Computed values

formula	symmetry	theory	remark	result
orthorhombic Ga2 O4 Pb1	Ama2, no. 40	DFT-PBE	doubtful: it includes the strain energy of another functional's geometry	E_f -1.6 eV per atom
ReSTe	P63mc	SCAN	-	density of electronic states g(E) within roughly 0.2 eV on either side of the Fermi level 0.732 states/eV per atom